Calculated properties

InTiSBr5 (space group P-1) by r2SCAN+rVV10 → density 4.32 g/cm^3, E_compound − E_competing phases 19 meV atom⁻¹, cohesive energy per atom 3.44 eV/atom
+0.5% strained H-Si-NH-Si-Br dimer structure by VASP (PBE, initial state) → shift in 2p binding energy of the Si atom on the left -0.05 eV, ΔEB(Si 2p) of the right atom 0.88 eV
BaAgBi (space group P63/mmc) by HSE06 hybrid DFT → calculated Eg 0.00 eV
GaAs:Cd ([Cd] = 10^17.5 cm⁻³, growth temperature 475 °C, anion share 0.7) by our DFT code (r2SCAN) → common logarithm of the number of holes per cubic centimeter 17.44, acceptor ionization energy EA 0.0278 eV, supersaturation (μ − μ_sat) -0.445 eV
PbSnO3 (lead metastannate) (space group Imma) by r2SCAN meta-GGA → density 9.19 g/cm^3, E_compound − E_competing phases 65 meV atom⁻¹, cohesive energy per atom 4.49 eV/atom; vs measured: PbSnO3 (phase not stated): density = 8.1 g/cm³
CaCuOCl (space group Cmcm) by r2SCAN meta-GGA → net magnetic moment μ 0.00 μB per atom
GdCo2Ge2 (space group I4/mmm) by r2SCAN meta-GGA → heat of formation -0.52 eV/atom
KPt2Si2 (space group I4/mmm) by DFT (PBE) → heat of formation -0.49 eV/atom
CsLuCdTe3 (space group Cmcm) by HSE06 hybrid DFT → calculated minimum direct band gap 2.26 eV
TbNi12B6 (space group R-3m), (13-41) facet, nonmagnetic calculation by r2SCAN meta-GGA → specific surface energy 2.26 J m⁻²
Sb in Si(001) under Br at Δμ = −0.47 eV by VASP (PBE) → surface energy σ 0.773 J m⁻², chemical potential for surface clearing -0.938 eV, average surface stress τ_avg -0.0959 N/m, distance from a phase boundary 0.43 eV, E_seg -1.66 eV
three-coordinate F with two Sc neighbors in the HfO2 layer of a HfO2 (2.3 nm)/SiO2 (1 nm) gate stack with an interface dipole of +0.2 V by HSE06 hybrid DFT → EB 0.874 eV
Cu2O grown in a hydrogen ambient (10^−2 bar, 950 °C, anion share 1) with N at a doping level of 10^18.3 cm⁻³ and given a post-growth anneal at 775 °C by VASP (PBEsol) (remark: hydrogen from H2 or its compound with the anion, whichever gives it the lower chemical potential; in holes, at the solubility limit) → log₁₀ of the upper limit on doping in cm⁻³ 20.69
cubic CaSiO3 perovskite (space group Pm-3m) by r2SCAN meta-GGA → ε∞ (r2SCAN) 3.55
Y2CI2 (space group R-3m) by optB86b-vdW → density 5.53 g/cm^3, E_compound − E_competing phases -2 meV atom⁻¹
NdCoGe3 (space group I4mm) by r2SCAN meta-GGA → heat of formation -0.52 eV/atom
CuBe2AlTe4 (space group I-4) by HSE06+D3 → net magnetic moment μ 0.00 μB per atom
AlAs grown cation-first on GaAs that is strained by −0.5% by our DFT code (r2SCAN) (remark: positive if it keeps its carrier in the second material) → valence-band discontinuity ΔEV 0.455 eV, CBO 0.291 eV
KNaGdNbO5 (space group P4/nmm) by r2SCAN meta-GGA → net magnetic moment μ 0.78 μB per atom
ZrCu2Zn (space group Fm-3m), (211) facet by r2SCAN+rVV10 → vacuum work function 4.12 eV
Gd3O4I (space group R-3m) by BEEF-vdW → density 7.29 g/cm^3
Pd3SnH (space group Pm-3m), (111) facet by r2SCAN+rVV10 → specific surface energy 1.03 J m⁻²
Ru2ZrSb (space group I4/mmm), (112) facet by r2SCAN meta-GGA → vacuum work function 3.89 eV
MgNi2Ga (space group Fm-3m), (110) facet, nonmagnetic calculation by r2SCAN meta-GGA → specific surface energy 1.32 J m⁻²